Simulation summary

[PBEsol] Ga1 In1 Se2, nanosheet, in-plane ε_xx = ε_yy = +0.75%: energy relative to the unstrained cell = 0.696 meV/atom, mean in-plane stress, positive in tension = 0.587 N/m
[HSE06] Ge4 S2 Se1 Te1, nanosheet: calculated band gap = 1.31 eV